Calculated properties

a near-interface V_O–S defect in the o-Hf$_{0.5}$Zr$_{0.5}$O$_{2}$(100)/a-SiO$_{2}$ stack (in o-Hf$_{0.5}$Zr$_{0.5}$O$_{2}$, 0.7 Å away from interface 1) was studied in r²SCAN (remark: one site in one model; a metastable level in HSE06; includes a wider rearrangement of the stack; the same calculation in HSE06 missed its lab check), where its CTL (+4/+3) relative to the o-Hf$_{0.5}$Zr$_{0.5}$O$_{2}$ VBM equals 1.27 eV and its CTL (+3/+2) relative to the o-Hf$_{0.5}$Zr$_{0.5}$O$_{2}$ VBM equals 0.72 eV.
Within a mean-field microkinetic model on RPBE//rev-vdW-DF2 (worse than guessing on published processes), thermal ALD of Ru on Ru(0001) from Ru(hfac)2(CO)2, then AlH3(N(CH3)3) (doses: 10 Pa for 2 s then 100 Pa for 10 s, with 5 s purges, hfac: hexafluoroacetylacetonate) (remark: this model missed its lab check; the model has no sink for the precursor's carbon, so any that stays limits growth; no growth of Ru, with solid AlN favoured; that may be false, as this functional puts deposition too far uphill; the co-reactant alone keeps depositing its own metal) is found to have a net growth per cycle (GPC) of Ru at 100 °C of 0.00 atoms/nm².
Within HSE06, Al-site vanadium in alpha-alumina (charge 0, spin 1, about C3 symmetry, nucleus: V with 6 O at 1.94 to 2.03 Å, part of the defect and with the most spin) is found to have a N↑ − N↓ in the atom's Voronoi cell of 1.832 electrons, an integrated s spin density inside the atomic PAW sphere of 0.010 electrons, a p contribution to the site's PAW-sphere spin magnetisation of 0.015 electrons and a d contribution to the site's PAW-sphere spin magnetisation of 1.815 electrons.
Within a collision-limit estimate on ωB97M(2)//PBE0-D3(BJ), the gas-phase reaction [Ba(OMe)2]2 → 2 Ba(OMe)2 (remark: not checked against measurements) is found to have a common logarithm of an upper bound on the high-pressure-limit rate constant in s⁻¹ at 200 °C of -3.6, a common logarithm of an upper bound on the high-pressure-limit rate constant in s⁻¹ at 300 °C of 0.4 and a common logarithm of an upper bound on the high-pressure-limit rate constant in s⁻¹ at 400 °C of 3.2.
The band of the bend of OH bonded to Ga (mixed with the bend of OH bonded to two Zn; one mode per cell) at the reacting site before the step O-SiH3* + H2O → O-SiH2(OH)* + H2 (earlier: SiH3(NiPr2) binds at O-H and loses NiPr2 as HNiPr2) on amorphous InGaZnO4 with 6.9 OH per nm² (1.2 nm² cell) was studied in r²SCAN+rVV10 (remark: such values missed their lab check in r2SCAN+rVV10; one small patch, and a learned potential made the glass), where its band position (harmonic approximation) equals 814 cm⁻¹.
Within r²SCAN+rVV10//rev-vdW-DF2, scission of surface-bound Al(CH$_{3}$)ClF into surface-bound AlClF and CH$_{3}$ on the Al/Ru termination of RuAl(110) (remark: this method puts whole depositions too far uphill; the slab's lower magnetic state isn't used) is found to have a ΔE$_{r}$ (each adsorbed species calculated separately) of -0.13 eV.
Within PBEsol ΔSCF on HSE06 geometries, an O atom (bonded to 2 Si at 1.63 to 1.64 Å with an angle of 150°; 0.0 Å from the defect's centre; 4.2 Å into the amorphous SiO2 from the interface) at an O dangling bond (backed by one Si) (charge +1; 4.2 Å into the amorphous SiO2 from the interface) in a stack of SiO$_{2}$-covered Si(111) (remark: atoms' shifts narrowly missed their lab check; one small model of the interface; atoms move off their sites; the defect has rebonded away from its first site; a final state kept from drawing electrons into an empty level; not converged with the cell's size) is found to have an O 1s chemical shift relative to the same atom in the absence of the defect of -0.29 eV and an O 1s core-level shift in the initial-state approximation, with respect to the same atom in the absence of the defect of 0.36 eV.
Within RPBE//r²SCAN+rVV10, the reaction PH2* → PH* + H* (decomposition of an adsorbed fragment; the group's H moves to a surface C atom that is two bonds from its site) at two neighbouring top atoms (C-PH2 and bare C) on diamond(111) that is otherwise H-covered (calculated in a cell of 0.88 square nanometers) (remark: r2SCAN+rVV10 missed its lab check on barriers) is found to have an activation energy E$_{a}$ of 0.28 eV and an activation energy of the backward reaction of 1.02 eV.
Within PBEsol ΔSCF on r²SCAN+rVV10 geometries, an F atom (bonded to Si; the lower in binding energy of 2 such) of intact adsorbed SiF4 on pristine (0001) facet of β-phase Si$_{3}$N$_{4}$ (surface coverage 0.67 nm⁻²) (remark: its lab check passed, but had no case like this; the surface is metastable, as it has a lower form; partly dissociated, with a bond stretched by over 18%; at best metastable, as a reacted form is lower) is found to have an E$_{B}$(F 1s) (adsorbate-free surface E$_{vac}$ = 0, calibrated to one experimental line) of 692.91 eV.
the gas-phase reaction Mo(MeCp)(CO)(NO) + Si(OH)(CH3)(OSiH3)2 → MoH(OSi(CH3)(OSiH3)2)(MeCp)(CO)(NO) (second reactant: a molecular model of a silanol beside a methyl; surface modeled: a low-k organosilicate) was studied in transition-state theory with Eckart tunneling on PW6B95-D3(BJ)//ωB97X-D3(BJ) (remark: not checked against measurements; overstated, as the saddle lies below the reactants), where its log10 rate constant (cm3 molecule-1 s-1, 100 °C, high-P limit) equals -12.3, its log10 rate constant (cm3 molecule-1 s-1, 200 °C, high-P limit) equals -13.4, its log10 rate constant (cm3 molecule-1 s-1, 300 °C, high-P limit) equals -14.1 and its log10 rate constant (cm3 molecule-1 s-1, 400 °C, high-P limit) equals -14.6.
Within optB88-vdW//rev-vdW-DF2, the reaction HCl* → Cl* + H* on Ir(111) precovered with 7.8 Cl per nm² (1.03 nm² cell) (remark: the same calculation in rev-vdW-DF2 missed its lab check on clean surfaces' barriers; the search may have missed a lower arrangement of the layer; it binds differently on the clean surface) is found to have an E$_{TS}$(covered) − E$_{TS}$(clean), both relative to the gas phase of 0.66 eV.
Within HSE06, wurtzite-structure GaN containing 12.5 at.% magnesium and 12.5 at.% tin relative to total cations (stress-free, Ga$_{36}$Mg$_{6}$Sn$_{6}$N$_{48}$ SQS supercell, one configuration) (remark: the same calculation in r2SCAN+rVV10 missed its lab check) is found to have an ε$_{∞}$ perpendicular to c of 5.22 and an electronic dielectric constant along [0001] of 5.40.
Within r²SCAN molecular dynamics, the recoil ejection of N from the surface of initially clean Mo(100) with 2.5 N atoms added per nm² (PKA: outermost N with 5 N–Mo bonds to the surface, E$_{PKA}$ = 7.974 eV, direction: outward normal, cell: 0.79 nm², temperature: 0 K, one trajectory) is found to have an instantaneous restoring force experienced by N at time 5.28 fs of 4.08 eV/Å, an instantaneous restoring force experienced by N at time 11.43 fs of 4.88 eV/Å, an instantaneous restoring force experienced by N at time 18.12 fs of 3.78 eV/Å, an instantaneous restoring force experienced by N at time 30 fs of 1.36 eV/Å, an instantaneous restoring force experienced by N at time 46.42 fs of 0.46 eV/Å and an instantaneous restoring force experienced by N at time 68.87 fs of 0.20 eV/Å.
Within PBEsol on r²SCAN geometries, In in an interstitial position ($\mathrm{In_{i}}$) in tantalum hemicarbide in #164 (remark: not checked against measurements; it pushes an atom of C off its site) is found to have a dissolution energy of In, referenced to bulk In of 8.32 eV.
The C-Y pair ($\mathrm{C_{O}}$–$\mathrm{Y_{Zr}}$) in monoclinic zirconia (charge +3, at a 3-fold site of O, C1 symmetry, local vibrational mode: the 2nd highest of 3, mainly a stretch of O-C) was studied in r²SCAN (remark: its lab check passed, but had no case like this), where its change in harmonic wavenumber when the defect's carbon-12 atom is replaced by carbon-13 equals -30.3 cm⁻¹ and its harmonic isotopic shift on replacing ¹⁶O with ¹⁸O at a site 1.32 Å from the defect's C equals -18.3 cm⁻¹.
The band of the O-H stretch of hydrogen-bonded OH bonded to Si (the higher in wavenumber of 2 such; one mode per cell) at the reacting site after the step O-H* + SiMe3(OEt) → O-SiMe2(OEt)* + CH4 on α-cristobalite SiO2(101) with 4.9 single silanols per nm² (1.6 nm² cell) was studied in rev-vdW-DF2 (remark: such values missed their lab check in r2SCAN+rVV10; the product may have lower forms), where its band position (harmonic approximation) equals 3434 cm⁻¹.
An O atom (bonded to 4 Zn; 3.81 Å from the defect) at an O vacancy holding two H (charge 0; as two H on metals; the missing O was bonded to 1 In and 3 Zn; nearest metals In at 2.0 Å, Zn at 2.1 Å, Zn at 2.1 Å, Zn at 2.3 Å and In at 3.3 Å) in amorphous indium-zinc oxide (1:3 In:Zn) was studied in LAK on r²SCAN geometries (remark: such values missed their lab check; a learned potential made the glass), where its C_Q (e²qQ/h) of ¹⁷O equals 1.54 MHz.
Within LAK on r²SCAN geometries, a Zn atom (bonded to 3 O and 1 H; to 4 O without the defect; 1.67 Å from the defect) at interstitial H (charge -1; as H on metal; nearest metals Zn at 1.6 Å, Zn at 1.7 Å, Ga at 3.3 Å, Zn at 3.4 Å and Zn at 3.5 Å) in amorphous Ga-Zn oxide (Ga:Zn = 1:5) (remark: such values missed their lab check; a learned potential made the glass; usually not the lowest form at this charge; includes a lasting rearrangement of the glass) is found to have a ⁶⁷Zn quadrupolar coupling constant C_Q of 27.8 MHz.
Within r²SCAN on r²SCAN+rVV10 geometries, a free-standing (110) film of 8 cation layers cut from tetragonal (P42/nmc) Hf0.5Zr0.5O2 (indexed on a 3.6 × 3.6 × 5.2 Å cell, Hf and Zr in alternate planes, with 2 × (O replaced by 2 F) on each face per 26 Å² cell) (remark: not checked against measurements; the bare film is only metastable; it may have no barrier to the lower form; only metastable) is found to have a formation energy of the F-substituted slab from the clean slab and HF with loss of H$_{2}$O, per O replaced by 2 F (negative if favourable) of -2.720 eV.
Within r²SCAN+rVV10 on r²SCAN geometries, the recoil ejection of NH2 from the surface of NH$_{2}$/H-terminated GaN(10-10) surface, with one NH$_{2}$ atop every topmost Ga and one H atop every topmost N (center-of-mass impulse on NH$_{2}$ along the outward normal, with its N atom 0.73 Å below the highest atom and 1 N-Ga bond to the substrate, cell area 0.99 nm², T = 0 K) (remark: not checked against measurements) is found to have an energy cost of removing a neutral NH$_{2}$ group with both fragment and surface held rigid of 4.00 eV.
Within r²SCAN with HSE06 band edges, C on O's site in monoclinic HfO2 in P21/c (on the 4e site with 3 Hf + 1 O neighbours at a mean 2.19 Å, in the growth that favours it most, with chemical potentials relative to the elements of 0 eV for C and -4.62 eV for O) (remark: an unsure finite-size correction; not checked against measurements) is found to have a formation energy (charge +6, Fermi level at VBM) of -9.80 eV and a formation energy (charge +5, Fermi level at VBM) of -7.37 eV.
Within RPBE on rescaled rev-vdW-DF2 geometries, atomic boron occupying a subsurface interstice of aluminum/rhodium-terminated RhAl(110) (B: 1.3 at./nm², strongest-binding site ≤ 2.15 Å deep) (remark: the same calculation in rev-vdW-DF2 missed its lab check on pure metals) is found to have an absorption energy of B relative to BH$_{3}$(g) − 3/2 H$_{2}$(g) (negative = exothermic) of 0.67 eV and a relative energy vs. surface B of 0.81 eV.
Interstitial H at the perfect 60° dislocation in silicon in #227 (Burgers vector 1/2⟨110⟩, line along ⟨110⟩, glide plane (111), core structure: glide set, with a 5/7 ring and its core atoms paired along the line, one defect per 15.4 Å of line) was studied in r²SCAN (remark: this method missed its lab check), where its segregation energy to the dislocation for charge state +1, sign chosen so that positive means attraction equals 0.67 eV and its segregation energy to the dislocation for charge state 0, sign chosen so that positive means attraction equals 1.10 eV.
Within PBEsol on HSE06 geometries, interstitial H (charge +1; 1.0 Å into the amorphous InGaZnO4 from the interface; nearest its centre are H at 0.0 Å, O at 1.0 Å and O at 2.0 Å) in a stack of amorphous HfO2 on amorphous InGaZnO4 (remark: atoms' shifts narrowly missed their lab check; one small model of the interface) is found to have an initial-state ΔBE(O 1s) due to the defect (avg. of 2 atoms, lower ΔBE of 2 site types 3.0 Å from defect center) of 0.13 eV, an initial-state O 1s BE shift due to the defect for the atom with the higher of 2 distinct values 3.0 Å from its center of 0.31 eV, a defect-induced In 3d core-level binding-energy shift without final-state effects, for an individual atom 3.2 Å from the defect centre of 0.26 eV, a defect-induced O 1s core-level binding-energy shift without final-state effects, for an individual atom 3.3 Å from the defect centre of 0.27 eV, a defect-induced Hf 4f core-level binding-energy shift without final-state effects, for an individual atom 3.3 Å from the defect centre of 0.06 eV and a defect-induced O 1s core-level binding-energy shift without final-state effects, for an individual atom 3.5 Å from the defect centre of 0.10 eV.
The reaction Si-O + H2S → Si-SH + H-O of one molecule with one Si-O bond in HfSiO$_{4}$ (amorphous) (one bond, 1.61 Å, low-TS and low-product site, attacked Si: 4 O, leaving O: 1 Si, 1 Hf, at 137° to the bond) was studied in PBE0-D3(BJ) on r²SCAN+rVV10 geometries (remark: not checked against measurements; a learned potential made the glass; other bonds change too; the search is unsure in glasses with a metal), where its energy of the unreacted molecule adjacent to the bond vs. the isolated molecule and guest-free glass equals -0.42 eV.
The ligand transfer F* + Si(CH3)3(OCH3) → OCH3* + SiF(CH3)3, which hands OCH3 to a top Zn atom (originally bonded to 4 F and 1 O) on fluorinated wurtzite ZnO(10-10), with 11.9 F per nm² (1.34 nm² cell) was studied in r²SCAN+rVV10 (remark: the surface is metastable, as it has a lower form), where its interatomic O-Zn distance in the activated complex (bond made by the reaction) equals 2.08 Å, its interatomic Si-F distance in the activated complex (bond made by the reaction) equals 1.85 Å, its Si-O separation at the saddle point (bond broken in the reaction) equals 2.06 Å, its r‡(F-Zn), shorter of two cleaved bonds equals 2.07 Å, its F–Zn distance at the saddle point, longer of two bonds broken by the reaction equals 3.09 Å and its lower limit of the imaginary vibrational frequency at the transition state equals 117 cm⁻¹.
Ga-site W ($\mathrm{W_{Ga}}$) in beta-gallium oxide in #12 (charge +1, spin 1, on the Ga site with 6 O at a mean 2.00 Å, about C1 symmetry, nucleus: Ga with 4 O at 1.83 to 1.85 Å, 3.38 Å from the atom with the most spin) was studied in DD-PBE0 on HSE06 geometries (remark: the isotropic part lacks core polarization), where its ⁶⁹Ga isotropic hyperfine coupling equals 35.5 MHz and its axial hyperfine coupling constant b of ⁶⁹Ga (with A∥ = a + 2b) equals 1.42 MHz.
the aqueous cleavage of the Si-O bond of SiF-O at a corner of the prism Si6O9, on the edge between its two triangles, whose other corners bear H (a cluster model of SiO2) by acid hydrolysis with H3O⁺ (3 further explicit waters, etchant at 1 mol/L, associative path) was studied in LC-ωPBE-D3(BJ)/SMD//B3LYP-D4 (remark: this method missed its lab check; a structure keeps a stray imaginary mode; probably too high, as the hydronium must stay beside the bond), where its activation free energy at 25 °C (largest rise from the reactants or any earlier minimum) equals 105.1 kJ mol⁻¹ and its log10 k (Eyring, per bond, k in s⁻¹, 25 °C, 1 M etchant) equals -5.6.
hexafluorobutadiene adsorbed on Ge(100)-(2×1), with one Cl on each dimer atom (molecular adsorption, coverage 0.78 nm⁻²) was studied in rev-vdW-DF2//r²SCAN+rVV10 (remark: not checked against measurements), where its energy of adsorption, negative when adsorption is favorable equals -0.26 eV.
Within PBEsol (partly with r²SCAN force constants) + T-matrix and Boltzmann transport, P in an interstitial position ($\mathrm{P_{i}}$) in cubic boron arsenide in #216 (charge state +1, free-carrier scattering neglected, defect concentration 1 × 10²⁰ cm⁻³) (remark: the same calculation in r2SCAN missed its lab check on dopants that give free carriers; from a small supercell, whose images affect the defect strongly) is found to have a mean phonon-defect scattering rate τ⁻¹ at a frequency of 1.5 THz of 69 ns⁻¹, a mean phonon-defect scattering rate τ⁻¹ at a frequency of 2 THz of 270 ns⁻¹, a mean phonon-defect scattering rate τ⁻¹ at a frequency of 3 THz of 42 ns⁻¹, a mean phonon-defect scattering rate τ⁻¹ at a frequency of 4 THz of 120 ns⁻¹, a mean phonon-defect scattering rate τ⁻¹ at a frequency of 6 THz of 80 ns⁻¹ and a mean phonon-defect scattering rate τ⁻¹ at a frequency of 8 THz of 72 ns⁻¹.
substitutional Ga on an As site near the Al$_{2}$O$_{3}$/GaAs(001) interface with As-terminated GaAs (1.5 Å into the GaAs from interface 2, the lower As-terminated (001) face of GaAs against Al2O3, at a site bonded to 1 Al + 1 As + 2 Ga) was studied in TASK (remark: one site in one model; includes a wider rearrangement of the stack; the same calculation in HSE06 missed its lab check), where its E$_{t}$ − E$_{v}$ (0/-1), GaAs equals 0.27 eV.
Within rev-vdW-DF2, the band of the antisymmetric N-H stretch of weakly hydrogen-bonded NH2 bonded to Al (2 modes per cell) at the reacting site after the step N-H* + N-Hf(NH2)3* → (N)2Hf(NH2)2* + NH3 (earlier: HfCl4 binds at N-H and loses Cl as HCl, then NH3 replaces the grafted group's Cl with NH2, releasing HCl (three times)) on AlN(10-10) passivated with one NH$_{2}$ group on every outermost Al and one H atom on every outermost N (cell covering 0.9 square nanometres) (remark: the product may have lower forms) is found to have an average length of the bonds undergoing the stretching vibration of 1.021 Å.